{"compound": "Zr2TiNiSi4", "space_group": "#6", "system": "under uniaxial strain of -3% in the [010] direction", "method": "PBE", "calculated electronic band gap [eV]": 0.00}
{"compound": "BaHg2Si2S7", "space_group": "#7", "method": "PBEsol", "calculated electronic band gap [eV]": 1.86}